DFT results

At the r²SCAN+U level, Fe3OF5 [Pmn21, orthorhombic] shows a distance between the nearest iron and oxygen atoms of 1.90 Å and a distance between the nearest iron and fluorine atoms of 1.97 Å.
According to r²SCAN+rVV10, NpCu2Li2Te4 [C2/m, monoclinic] has a distance between the nearest copper and tellurium atoms of 2.65 Å, a distance between the nearest lithium and copper atoms of 2.87 Å and a distance between the nearest neptunium and tellurium atoms of 3.05 Å.
At the r2SCAN meta-GGA level, C15 Laves phase Mg2Ce [Fd-3m, cubic] shows a smallest magnesium–magnesium separation d_min of 3.08 Å and a distance between the nearest cerium and magnesium atoms of 3.62 Å.
At the r2SCAN meta-GGA level, CuNiHf [Cmcm, orthorhombic] shows a smallest copper–copper separation d_min of 2.48 Å, a distance between the nearest nickel and copper atoms of 2.50 Å and a distance between the nearest hafnium and nickel atoms of 2.63 Å.
According to r2SCAN meta-GGA, Zn2SrAsN [Cmcm, orthorhombic] has a distance between the nearest zinc and nitrogen atoms of 1.89 Å, a distance between the nearest zinc and arsenic atoms of 2.60 Å and a distance between the nearest strontium and nitrogen atoms of 2.72 Å.
At the r2SCAN meta-GGA level, RhRu4Y5 [P4/mmm, tetragonal] shows a distance between the nearest yttrium and ruthenium atoms of 2.91 Å and a distance between the nearest yttrium and rhodium atoms of 2.96 Å.
At the r2SCAN meta-GGA level, MgCo3Ru3P4 [P-6m2] shows a distance between the nearest cobalt and phosphorus atoms of 2.30 Å, a distance between the nearest ruthenium and phosphorus atoms of 2.32 Å and a distance between the nearest magnesium and phosphorus atoms of 2.82 Å.
At the r²SCAN+U level, MnMgBaF7 [P21/c, monoclinic] shows a distance between the nearest manganese and fluorine atoms of 1.81 Å, a distance between the nearest magnesium and fluorine atoms of 1.89 Å and a distance between the nearest barium and fluorine atoms of 2.59 Å.
At the r2SCAN meta-GGA level, Au4MgBa2Si3 [P-4m2, tetragonal] shows a distance between the nearest gold and silicon atoms of 2.59 Å, a distance between the nearest magnesium and gold atoms of 2.67 Å and a distance between the nearest barium and gold atoms of 3.44 Å.
According to r2SCAN meta-GGA, Sn3Ca7O2 [Cmmm, orthorhombic] has a distance between the nearest calcium and oxygen atoms of 2.38 Å and a distance between the nearest calcium and tin atoms of 3.31 Å.
At the r²SCAN+U+rVV10 level, MnKRbBr4 [P21/m, monoclinic] shows a distance between the nearest manganese and bromine atoms of 2.49 Å, a distance between the nearest potassium and bromine atoms of 3.30 Å and a distance between the nearest rubidium and bromine atoms of 3.38 Å.
According to r²SCAN+rVV10, ZnAs2F8 [C2/c, monoclinic] has a distance between the nearest arsenic and fluorine atoms of 1.76 Å and a distance between the nearest zinc and fluorine atoms of 1.96 Å.
According to r²SCAN+rVV10, Bi4PtPd [P4/mmm, tetragonal] has a distance between the nearest platinum and bismuth atoms of 2.93 Å and a distance between the nearest palladium and bismuth atoms of 2.94 Å.
According to r²SCAN+rVV10, Cd3Te2O6Cl2 [C2/m, monoclinic] has a distance between the nearest tellurium and oxygen atoms of 1.85 Å, a distance between the nearest cadmium and oxygen atoms of 2.22 Å and a distance between the nearest cadmium and chlorine atoms of 2.63 Å.
At the r2SCAN meta-GGA level, Pu2SrRb2O7 [I4/mmm, tetragonal] shows a distance between the nearest plutonium and oxygen atoms of 1.97 Å, a distance between the nearest rubidium and oxygen atoms of 2.85 Å and a distance between the nearest strontium and oxygen atoms of 2.85 Å.
At the r2SCAN meta-GGA level, PtCo3N [Pm-3m, cubic] shows a distance between the nearest cobalt and nitrogen atoms of 1.90 Å and a distance between the nearest cobalt and platinum atoms of 2.68 Å.
According to r2SCAN meta-GGA, Dy8Rh5C12 [C2/m] has a smallest carbon–carbon separation d_min of 1.29 Å, a distance between the nearest rhodium and carbon atoms of 1.95 Å and a distance between the nearest dysprosium and carbon atoms of 2.34 Å.
According to r2SCAN meta-GGA, GaPd7 [Fm-3m, cubic] has a distance between the nearest palladium and gallium atoms of 2.75 Å and a smallest palladium–palladium separation d_min of 2.75 Å.
According to r2SCAN meta-GGA, Sn2Ir2Ba2B [C2/m, monoclinic] has a distance between the nearest iridium and boron atoms of 1.93 Å, a distance between the nearest iridium and tin atoms of 2.65 Å and a distance between the nearest barium and boron atoms of 3.12 Å.
At the r2SCAN meta-GGA level, La2MgNi4Sb3 [P-4m2] shows a distance between the nearest nickel and antimony atoms of 2.50 Å, a distance between the nearest magnesium and nickel atoms of 2.57 Å and a distance between the nearest lanthanum and nickel atoms of 3.29 Å.
At the r2SCAN meta-GGA level, Sc4Ra3O9 [R-3m, rhombohedral] shows a distance between the nearest scandium and oxygen atoms of 2.09 Å and a distance between the nearest radium and oxygen atoms of 2.74 Å.
At the r2SCAN meta-GGA level, Nb3Ba2KO10 [P4/mmm, tetragonal] shows a distance between the nearest niobium and oxygen atoms of 1.75 Å, a distance between the nearest barium and oxygen atoms of 2.77 Å and a distance between the nearest potassium and oxygen atoms of 3.14 Å.
At the r2SCAN meta-GGA level, PtMg3N [Pm-3m, cubic] shows a distance between the nearest magnesium and nitrogen atoms of 2.08 Å and a distance between the nearest magnesium and platinum atoms of 2.95 Å.
At the r2SCAN meta-GGA level, Sn2Pd9Ba3 [Immm, orthorhombic] shows a distance between the nearest palladium and tin atoms of 2.66 Å, a smallest palladium–palladium separation d_min of 2.67 Å and a distance between the nearest barium and palladium atoms of 3.15 Å.
According to r2SCAN meta-GGA, In4Pd4Sc3 [Immm, orthorhombic] has a distance between the nearest palladium and indium atoms of 2.74 Å and a distance between the nearest scandium and palladium atoms of 2.82 Å.
According to r2SCAN meta-GGA, In2ZnTi [P4/mmm, tetragonal] has a distance between the nearest titanium and indium atoms of 2.96 Å and a distance between the nearest zinc and indium atoms of 2.96 Å.
According to r2SCAN meta-GGA, Mg6Ir5Zn [Cmmm] has a distance between the nearest magnesium and iridium atoms of 2.63 Å and a distance between the nearest magnesium and zinc atoms of 2.72 Å.
According to r2SCAN meta-GGA, Sc2Pd9Cu [P4/mmm] has a distance between the nearest palladium and copper atoms of 2.73 Å, a smallest palladium–palladium separation d_min of 2.73 Å and a distance between the nearest scandium and palladium atoms of 2.78 Å.
According to r2SCAN meta-GGA, Sn2Zn2Sr [C2/m, monoclinic] has a smallest zinc–zinc separation d_min of 2.61 Å, a distance between the nearest zinc and tin atoms of 2.71 Å and a distance between the nearest strontium and tin atoms of 3.41 Å.
According to r2SCAN meta-GGA, Sn4Pt5Pd4 [I4/m, tetragonal] has a distance between the nearest palladium and tin atoms of 2.67 Å and a distance between the nearest platinum and tin atoms of 2.75 Å.
According to r2SCAN meta-GGA, In2Ni8Se [P4/mmm, tetragonal] has a distance between the nearest nickel and selenium atoms of 2.34 Å, a smallest nickel–nickel separation d_min of 2.60 Å and a distance between the nearest nickel and indium atoms of 2.61 Å.
At the r2SCAN meta-GGA level, In4Co2Zr5 [Pbam, orthorhombic] shows a distance between the nearest zirconium and cobalt atoms of 2.63 Å, a distance between the nearest cobalt and indium atoms of 2.78 Å and a distance between the nearest zirconium and indium atoms of 3.03 Å.